Simulation summary

Q: What does PBEsol give for CaIn₂Si₂ in P4mm (+2% equibiaxial strain in (001))?
A: The average volume per atom is 27.8 Å^3/atom.